| formula | symmetry | system | method | remark | result |
|---|---|---|---|---|---|
| YSc3O6 | No. 11 | point defect Mg_Y | r²SCAN with HSE06 band edges | - | (0/−) acceptor level above the valence band 0.75 eV; (0/−) acceptor level below the conduction band 3.52 eV |
| antifluorite dipotassium telluride | - | point defect F_Te | DFT-HSE06 | - | (+/0) donor level above the valence band 2.27 eV; (+/0) donor level below the conduction band 0.73 eV |
| Tb3WO6(BO3) | P63 | interstitial W | DFT-HSE06 | further charges may be stable; 4f levels left out | (3+/2+) triple donor level above the valence band 3.33 eV; (3+/2+) triple donor level below the conduction band 1.53 eV; (2+/+) double donor level above the valence band 3.97 eV; (2+/+) double donor level below the conduction band 0.89 eV; (+/0) donor level above the valence band 4.40 eV; (+/0) donor level below the conduction band 0.46 eV |
| Sr3GeO5 | P4/ncc | interstitial H | DD-RSH-CAM | - | (+/−) transition level above the valence band 4.89 eV; (+/−) transition level below the conduction band 1.42 eV |
| Zr2ON2 | No. 1 | point defect S_N, site at 0.49 0.8 0.52, multiplicity 1, Wyckoff letter a | r²SCAN with HSE06 band edges | - | (+/0) donor level above the valence band 2.64 eV; (+/0) donor level below the conduction band 0.01 eV |
| ordered W0.75Mo0.25S2 | No. 187 | point defect V_S, Wyckoff position 2h (1/3, 2/3, 0.44) | DFT-HSE06 | - | (0/−) acceptor level above the valence band 0.86 eV; (0/−) acceptor level below the conduction band 0.45 eV |
| BaZn3V2O8(OH)2 | No. 166 | point defect N_O, direct coordinates 0 0 0.21, Wyckoff symbol 6c | DFT-HSE06 | By its imaginary polar vibration the perfect crystal would distort at 0 K, and these numbers are for the undistorted form | (+/0) donor level above the valence band 0.77 eV; (+/0) donor level below the conduction band 3.89 eV; (0/−) acceptor level above the valence band 1.44 eV; (0/−) acceptor level below the conduction band 3.22 eV |
| IrSb2 | No. 14 | point defect N_Sb, on the 4e position, fractional coordinates 0.16, 0.64, 0.32 | r²SCAN with HSE06 band edges | further charges may be stable | (2+/+) double donor level above the valence band 0.15 eV; (2+/+) double donor level below the conduction band 0.61 eV; (+/0) donor level above the valence band 0.21 eV; (+/0) donor level below the conduction band 0.55 eV; (0/2−) transition level above the valence band 0.65 eV; (0/2−) transition level below the conduction band 0.11 eV |